Within PBE-D4, the tetrazine-pillared Rh2 bis(fumarate) framework is found to have a host–guest binding energy for CF4 of 23.0 kJ/mol, a host–guest binding energy for NF3 of 19.1 kJ/mol, a LCD of 6.98 Å and a largest free sphere diameter of 5.4 Å.

Cu2(bicyclopentanedicarboxylate)(fumarate)(dabco) was studied in PBE-D4, where its host–guest binding energy for CF4 equals 19.6 kJ/mol, its host–guest binding energy for NF3 equals 17.9 kJ/mol, its LCD equals 6.82 Å and its largest free sphere diameter equals 3.5 Å.

Rh2(acetylenedicarboxylate)(acetylenedicarboxylate)(dabco) was studied in r²SCAN-D4, where its host–guest binding energy for CF4 equals 21.8 kJ/mol, its host–guest binding energy for NF3 equals 19.3 kJ/mol, its host–guest binding energy for CHF3 equals 29.8 kJ/mol and its largest free sphere diameter equals 5.7 Å.

Cu2(acetylenedicarboxylate)(fumarate)(dabco) was studied in PBE-D4, where its host–guest binding energy for CF4 equals 18.6 kJ/mol, its host–guest binding energy for NF3 equals 17.2 kJ/mol, its LCD equals 6.64 Å and its largest free sphere diameter equals 5.4 Å.